CdZnAl4O8 (F-43m, No. 216) was studied in r2SCAN, where its formation energy per atom equals -2.78 eV per atom.

ordered PbSe0.5S0.5 (C2/m, No. 12) was studied in r²SCAN+SOC (remark: doubtful: it includes the strain energy of another functional's geometry), where its formation energy per atom equals -0.56 eV per atom.